Calculated properties

formula	space group	case	functional	remark	E_vac − E_CBM [eV]
SnGeSi4	Imm2	(010) surface, 4.0 Å film, hydrogen-capped	DFT-PBE	-	3.3
HgMg2SeTe2	No. 44	(100) surface plane, 4.5 Å thin film	PBEsol+D3	-	3.3
ordered InSe0.5S0.5	No. 160	sheet, 1-layer	HSE06@PBE	doubtful	4.3
yttrium oxychloride	No. 129	(101) surface plane, 9.9 Å thin film	DFT-PBE	-	2.0